formula  space group  functional  remark  highest optical phonon frequency at Γ [cm⁻¹]
BeZn₄S₃Te₂  R3m  PET-OMat-S (machine-learned potential)  without LO-TO splitting  493
ordered LiBr₀.₅I₀.₅  I4̄2d  SevenNet-l3i5 (machine-learned potential)  without LO-TO splitting  327
Ag₂Te₃  Immm  PET-OMAD-S (machine-learned potential)  without LO-TO splitting  152
MnCuGa  P6₃/mmc  DFT (PBEsol)  without LO-TO splitting  271
MgIrRhAl  F-43m  vdW-DF2  without LO-TO splitting  314
AuInSb  F4̄3m  PET-OMat-S (machine-learned potential)  without LO-TO splitting  91
PbSn₄S₅  I4  MACE-MPA-0 (machine-learned potential)  without LO-TO splitting  206
ZrPdSn  Pnma  MACE-MPA-0 (machine-learned potential)  doubtful: it relaxed to a cell whose proportions differ from the given one's by over 8%; without LO-TO splitting  206
La₃NiSn  P6₃/mmc  DFT (PBEsol)  without LO-TO splitting  163
CoPtCu₂  I4/mmm  EAM (force field)  without LO-TO splitting  274
NiCu₅Al₆  Cmmm  DFT (PBEsol)  without LO-TO splitting  360
W₂CoNi  C2/m  DFT (PBEsol)  without LO-TO splitting  237
TaRhAl₂  P4/mmm  PET-MAD-S 1.6 (machine-learned potential)  without LO-TO splitting  354
Zn₃Al  P4/mmm  MACE-MPA-0 (machine-learned potential)  without LO-TO splitting  195
Zr₅In  Cmmm  MACE-MPA-0 (machine-learned potential)  without LO-TO splitting  133
Zr2TaGe2  P4/mbm  PET-OMAD-S (machine-learned potential)  without LO-TO splitting  274
RbAgF₂  R3̄m  DFT (PBEsol)  without LO-TO splitting  482
NaAg₂Cl₃  I4/mmm  PET-OMAD-S+D3(BJ) (machine-learned potential)  without LO-TO splitting  221
ordered Cs₀.₅Rb₀.₅HCl₂  I422  DFT (PBEsol)  without LO-TO splitting  1017
ZrPt₂S₂Se₄  Cm  rVV10  without LO-TO splitting  341
RuCu₂Al₆  P3̄m1  PET-MAD-S 1.6 (machine-learned potential)  without LO-TO splitting  315
Y₄N₂STe₂  C2/m  PET-MAD-S 1.6 (machine-learned potential)  without LO-TO splitting  638
Ag₃AuS₂  Ibam  DFT (PBEsol)  doubtful: it relaxed to a cell whose proportions differ from the given one's by over 8%; without LO-TO splitting  287
SrCaHgAs₂  Cmc2₁  DFT (PBEsol)  without LO-TO splitting  241
ordered Cd₀.₆Hg₀.₄S₀.₆Se₀.₄  C2  PET-MAD-S 1.6 (machine-learned potential)  without LO-TO splitting  272
AsSeCl  C2/m  rVV10  without LO-TO splitting  254
Pt₅Cu₄  I4/mmm  MEAM (force field)  without LO-TO splitting  185
Cu2GeSe3  Cmc21  SevenNet-0 (machine-learned potential)  without LO-TO splitting  243
ordered Hf₀.₂₅Zr₀.₇₅N  P4/mmm  DFT (PBEsol)  without LO-TO splitting  529
SrZnSb₂  I4/mmm  PET-OMat-S (machine-learned potential)  without LO-TO splitting  176
ZrTi₄Co  P4/mmm  EAM (force field)  doubtful: it relaxed to a cell whose proportions differ from the given one's by over 8%; without LO-TO splitting  271
La2AgCu  P4/mmm  DFT (PBEsol)  without LO-TO splitting  118